Simulation summary

H_i in a-Sn-Zn-O (Sn:Zn = 1:2) was studied in hybrid DFT (HSE06) (remark: a learned potential made the glass; not checked against measurements; the RPA puts such levels lower in energy; some of its traps are shallow in r2SCAN, and may ionise in a larger cell), where its standard deviation across samples of the thermodynamic (+1/-1) transition level, each charge state at its most stable site equals 0.20 eV.